Simulation summary

C₃FN (P2₁/m) / r2SCAN+D4+SOC / volume: 15.1 Å³ per atom
SrScInSnO₆ (R3) / MACE-MPA-0 (machine-learned potential) (remark: without LO-TO splitting) / highest zone-center phonon: 610 cm⁻¹
K₂CaMgAs₂ (P4̄m2) / r2SCAN+rVV10 (remark: doubtful) / hole mass (harmonic mean over directions): 1.881 m_e
Cu₃MoN₄ (Pmn2₁) / r2SCAN meta-GGA (remark: without LO-TO splitting) / highest zone-center phonon: 783 cm⁻¹
Y₃InO (Pm3̄m) / HSE06 hybrid DFT / density of states within about 0.2 eV of the Fermi level: 0.525 states/eV per atom / shear modulus (Hill average): 49.01 GPa / Young's modulus (Hill average): 123.5 GPa / elastic constant C11: 144.2 GPa / elastic constant C12: 56.31 GPa / elastic constant C44: 52.72 GPa
BaAl₂Te₂Se₂ (Pnc2) / r2SCAN meta-GGA / density: 4.382 g/cm³ / mean distance to the nearest neighbour: 2.622 Å / lattice constant a: 6.440 Å / lattice constant b: 8.472 Å / lattice constant c: 8.396 Å / mean distance from the Ba site to its 8 nearest neighbours: 3.550 Å
CdAl₂SeTe₃ (P1) / HSE06 hybrid DFT / formation energy: -0.69 eV per atom
Fe₅Ni (P4/mmm), uniaxial strain ε = +3% along [001] / SCAN+rVV10 (remark: not the ground state) / calculated band gap: 0.00 eV